Computed values

amorphous In2O3, O atom (bonded to 4 In; to 3 In without the defect; 3.28 Å from the defect) at interstitial H (charge -1; as a hydroxyl; nearest metals In at 2.6 Å, In at 2.6 Å, In at 2.8 Å, In at 2.9 Å and In at 3.0 Å); r2SCAN (remark: such values missed their lab check; a learned potential made the glass; it may ionize in a larger cell; metals trap two of the electrons, and in HSE06 such forms are almost never as stable as charge +1; includes a lasting rearrangement of the glass); ¹⁷O quadrupole coupling C_Q (eQV_zz/h): 2.10 MHz; electric-field-gradient (EFG) asymmetry η: 0.46
a-InGaZnO (In:Ga:Zn = 5:1:3), In atom (bonded to 5 O; to 6 O without the defect; 3.45 Å from the defect) at interstitial H (charge +1; as a hydroxyl; nearest metals Zn at 2.3 Å, Zn at 2.6 Å, In at 2.6 Å, In at 2.6 Å and Ga at 2.8 Å); LAK on r2SCAN geometries (remark: such values missed their lab check, which had only other elements; a learned potential made the glass); ¹¹⁵In quadrupole coupling C_Q (eQV_zz/h): 138 MHz
F⁻-induced Ge–Si bond scission in the SiGe model cluster Ge(SiH3)2(OH)-SiH3 in water, 3 extra explicit H2O, [etchant] = 1 M, direct, adduct-free alternative to the lowest pathway found; ωB97M-V/SMD//B3LYP-D4 (remark: this method missed its lab check; rough, as a constrained structure stands in for a saddle; ωB97M-V's barriers for Ge and SiGe are far above those from measured etch rates); free energy of activation ΔG_act (25 °C, max. rise from reactants or any prior minimum): 142.2 kJ/mol
perovskite-type CaTiO3 with 2 Ga on the Ti sublattice and 1 vacancy on the O sublattice per 8 formula units, unstressed, most stable arrangement identified, Pm space group, pseudo-cubic notation with a ≤ b ≤ c; LDA (remark: the same calculation in PBEsol on the r2SCAN+rVV10 structure missed its lab check); ion-clamped dielectric constant in the a direction: 5.67; b-axis optical permittivity: 5.63; high-frequency dielectric constant along c: 5.66
adsorbate-free Ru(0001), C atom (in C6H7; bonded to H and 2 C, and to Ru of the surface; one of 4 alike) of reacted Pt(MeCp)Me3 (split into C2H6Pt (on Ru), C6H7 (on Ru) and CH3 (on Ru)), θ = 0.99 nm⁻²; r2SCAN ΔSCF on r2SCAN+rVV10 geometries (remark: its lab check passed, but had no case like this; other products may be lower); C 1s core-electron binding energy (CEBE) from EF on a scale anchored to one measured line: 284.01 eV
aqueous Si–O cleavage intermediate of Si(OSiH3)2Cl-OSiH3 (cluster model for SiO2) with H3PO4 as the attacking reagent, 3 further explicit waters, etchant at 1 mol/L, associative path; at this point: adduct; ωB97M-V/SMD//B3LYP-D4; Si–O(leaving group) Wiberg bond index: 0.69; intrinsic atomic orbital partial charge on the central silicon atom: 1.81 e; IAO-derived partial atomic charge on the O being displaced: -0.99 e
unsupported (11-20) slab of corundum-type α-Ga2O3 (space group R-3c) containing 6 cation layers, H2O adsorbed on both surfaces at 4 per 39 Å² each, indexed to lattice parameters 5.0, 5.0 and 13.4 Å; r2SCAN+rVV10 (remark: not checked against measurements; some molecules are loosely bound and turn easily; sensitive to the arrangement of H); abs(E_vac(top face) − E_vac(bottom face)): 0.03 eV; change in ionization potential relative to the bare film (from the bulk VBM, averaged over both surfaces): -1.04 eV
MoI* → Mo* + I* on Si-precovered Mo(110) (14.3 Si/nm²), in-plane cell area 1.12 nm²; rev-vdW-DF2 (remark: this method puts whole depositions too far uphill; the surface itself rearranges; an adsorbed state may be short-lived); ΔrE for separately adsorbed species: 0.30 eV